Calculated properties

| crystal | space group | functional | atomic volume [Å3/atom] |
|---|---|---|---|
| Li3BiF6 | P21/m | r2SCAN | 11.1 |